When Sb4CuNiC2S4 [Cm] is calculated with optPBE-vdW (remark: doubtful: it includes the strain energy of another functional's geometry), the formation energy referenced to the P3m1 phases of Sb2CuCS2 and Sb2NiCS2 is -2.036 meV/atom.